Calculated properties

Task: estimate the Boltzmann equation in r2SCAN result for HfMoN₂ (No. 187) (temperature: 300).
Answer: r2SCAN BTE mode-averaged phonon linewidth normalized by frequency at 300 K 0.36 % and ratio of coherence conductivity κ_c to total lattice thermal conductivity κ_L at 300 K (BTE with the r2SCAN functional) 0.06 %